Simulation summary

monoclinic Cd2MgTe3(33-1) slab [Cc] by DFT-r2SCAN => surface energy σ 0.3 J/m²
tetragonal Ag5Mg4Na(001) slab [P4/mmm] by DFT-r2SCAN => surface energy σ 0.5 J/m²
monoclinic sodium trihydrogen selenite (NaH3Se2O6) [P2_1/c], (102)-oriented surface by r2SCAN+rVV10 => surface energy σ 0.3 J/m²
orthorhombic In3Mg2Y(013) slab [Pmmm] by DFT-r2SCAN (remark: perhaps lowered by a distortion) => surface energy σ 0.7 J/m²
hexagonal La3CSb(21-30) slab [P6_3/mmc] by DFT-r2SCAN => surface energy σ 0.6 J/m²
α-quartz-type GaAsO4 [P3121], (10-11) surface by DFT-r2SCAN => surface energy σ 0.9 J/m²
monoclinic InZnGeAs3(11-1) slab [Cm] by DFT-r2SCAN => surface energy σ 0.7 J/m²
tetragonal silver tetrachloroaluminate (AgAlCl4) [I-4], (100)-oriented surface by r2SCAN+rVV10 => surface energy σ 0.2 J/m²
rhombohedral FeNi2SbO6(0001) slab [R3] by r2SCAN+U => surface energy σ 1.3 J/m²
Cd2Si2As3P [C2], (101) surface by DFT-r2SCAN => surface energy σ 0.7 J/m²
orthorhombic iron cobaltite (Co2FeO4) [Imma], (001)-oriented surface by DFT-r2SCAN (remark: may be polar) => surface energy σ 1.4 J/m²
ZrSi2-type LuGe2(111) slab by DFT-r2SCAN => surface energy σ 0.9 J/m²